crystal & symmetry & case & method & result \\
\hline
CsCuSe & Cmcm & (100) facet, 8.2 Å film & r²SCAN+rVV10+SOC & theoretical minimum vertical band gap 0.599 eV \\
Al₃Ga₄N₇ & R3m & - & DFT-r2SCAN & cell length a 3.144 angstrom; c-axis lattice parameter 53.95 angstrom \\
Ga₂SSb₂Se₂Te₃ & Cm & - & r²SCAN+D3(BJ) & electronic density of states near the Fermi level (within about 0.4 eV) 0.151 states/eV per atom \\
CoGaSn & F-43m & Zn substituting for Ga, 1 in 8 & DFT-PBEsol & electronic density of states near the Fermi level (within about 0.4 eV) 0.701 states/eV per atom \\
FrI₄Tl₃ & Cmmm & neutral thallium-site vacancy (site 2 of 2), 32-atom cell, from the pure elements & DFT-r2SCAN & E_form 2.06 eV \\
Au₂Ga₂SnSr & P3̄m1 & (112̄0) facet, 9.0 Å film & DFT-PBEsol & surface energy 0.70 J/m² \\
WPt2Ni2 & C2/m & neutral Ni vacancy, 30-atom cell, from the pure elements & r²SCAN+rVV10 & E_form 1.61 eV \\
AuCuSi₂Y₂ & P6̄m2 & zinc at the copper position, 1 in 4 & PET-OMat-S (machine-learned potential) & substitution energy E_sub 0.02 eV \\
La₂SbTe₃ & P4/nmm & (100) facet, 4.4 Å film & DFT-HSE06 & work function Φ 5.38 eV \\
Cu₂Pd₇ & C2/m & - & EAM (force field) & average volume per atom 14.2 Å³ per atom \\
BeTe₂Zn & Pna2₁ & (010) facet, 4.1 Å film & MACE-MPA-0+D3(BJ) (machine-learned potential) & surface energy 0.44 J/m² \\
Ba₃Bi₄Sc₂ & C2/m & neutral scandium-on-bismuth antisite (3-fold site), 27-atom cell & r²SCAN0 & theoretical largest gap near EF 1.632 eV; theoretical ε(lowest unoccupied) − ε(highest occupied) 1.632 eV; cell spin magnetic moment 4 Bohr magnetons; largest atomic spin magnetic moment 0.818 Bohr magnetons \\
Zr2RhNiCu2In2 & P-4m2 & neutral Rh vacancy, 32-atom cell & DFT-HSE06 & electronic density of states near the Fermi level (within about 0.4 eV) 0.421 states/eV per atom \\
CGe₄Sn₃ & P3m1 & (112̄0) facet, 6.1 Å film & WC & work function Φ 4.31 eV \\
AlRh₃Zn₂ & Cmmm & (010) facet, 18.9 Å film & DFT-r2SCAN & work function Φ 4.83 eV \\
Cr₅Mo₄ & I4/mmm & (110) facet, 12.6 Å film & HSEsol & work function Φ 4.91 eV \\